DFT results

| crystal | system | functional | remark | Bader atomic charge Q_B(Ti) in the electronic ground state [e] |
|---|---|---|---|---|
| TiN(111)/Hf0.5Zr0.5O2 (orthorhombic)/TiN(111) + 5.6 O/nm² | Ti atom (bonded to 2 O at 1.92 to 2.60 Å and 3 N at 2.03 to 2.04 Å; in the electrode's outer plane that the polarization points away from) in a stack | r2SCAN meta-GGA | one small model of the interface; the oxide has a head-to-head domain wall | 1.70 |